With PBE+U, we obtain for Cr2BiCo3O8 [R-3m] a maximum site-projected spin moment of 2.700 Bohr magnetons. Calculations on Ba4PbHf5O15 [P4/mmm, tetragonal] with DFT (r2SCAN) yield a theoretical energy gap of 3.98 eV. Calculations on Mg10TlPb [C2, monoclinic] with revTPSS (remark: doubtful: it includes the strain energy of another functional's geometry) yield a ΔHf of -0.03 eV per atom. Calculations on Cu3CrF7 [C2/c] with DFT (r2SCAN) yield a total magnetic moment per atom of 0.00 μ_B/atom.